Calculated properties

Zr-Ti-Ir compound Zr5Ti4Ir4 in I4/m, (110)-oriented surface, 14.9 Å film by r2SCAN -> electronic density of states near the Fermi level (within about 0.2 eV) 0.923 states/eV per atom
Fe5Pt4Pd in P2/m, (110) surface, 9.2 Å film by vdW-DF (remark: doubtful: it includes the strain energy of another functional's geometry) -> surface energy γ 2.03 J m⁻²
Mg-La-Ir compound Mg4LaIr2 in P42/mnm, (100)-oriented surface, 8.4 Å film by LDA -> electronic density of states near the Fermi level (within about 0.2 eV) 0.375 states/eV per atom
CdZn3Se3Te(11-20) surface in P3m1, 6.2 Å film by PBEsol -> CBM depth below vacuum 3.70 eV
chalcopyrite copper gallium diselenide(110) surface, 7.9 Å film by HSE06 -> E_vac − E_VBM 5.85 eV
tantalum nickel phosphide (Ta4NiP) in P4/mcc, (101)-oriented surface, 7.6 Å film by r2SCAN -> work function φ 4.23 eV
lanthanum manganese rhodium boride (La2Mn2Rh3B4) in Fmmm by MACE-MPA-0 (machine-learned potential) -> G_VRH 59.88 GPa, E_VRH 158.0 GPa, highest phonon frequency at q = 0 for the cell used in the calculation 639.5 cm^-1, ΔE_mix vs. Fmmm La2Mn5B4 and Fmmm La2Rh5B4 47.53 meV/atom, ν (Hill average) 0.319, speed of sound (longitudinal, polycrystalline) 5.379 km s⁻¹
La4AgAl in P4/mmm, neutral La vacancy (next to 1 Ag, 4 Al and 9 La), 24-atom cell, from the pure elements by BEEF-vdW (remark: doubtful: it includes the strain energy of another functional's geometry) -> defect formation energy 1.04 eV
BeZn3SeTe3 in Cm by PBEsol+D3(BJ)+U -> harmonic mean of the directional hole effective masses 0.309 m₀
Ba-Ir-Ga-Sn compound BaIr2GaSn in P4/nmm, neutral tin on the iridium site (4-fold site), 30-atom cell by r2SCAN -> average outward movement of the atoms coordinating the defect site 0.193 Å, maximum change in position of a host atom 0.231 Å
LiH3O2 in C2/m, neutral hydrogen vacancy (site 2 of 2), 48-atom cell by RS-DDH -> theoretical energy gap between occupied and unoccupied states 5.703 eV, total spin moment per cell 1 Bohr magnetons, largest single-site spin moment (m_max) 0.361 Bohr magnetons
Ti-Nb-Ru-Al compound TiNb2Ru6Al3 in I4/mmm, neutral ruthenium vacancy (next to 4 Al and 4 Nb), 24-atom cell, from the pure elements by r2SCAN -> defect formation energy 2.42 eV